As2 Fe1 Li1 O7 (C2, monoclinic), silicon substituting for arsenic, 1 in 6 | DD-r2SCANH | net magnetic moment of the simulation cell (spin only): 14 μB | maximum site-projected spin moment: 4.293 μB